DFT (r2SCAN) run on Heusler Rh₂CuSn, dilute solid solution of silicon (remark: it replaces Sn; with a chemical potential of -1.47 eV for the replaced atom) finished: solution energy relative to the elemental solute = -2.21 eV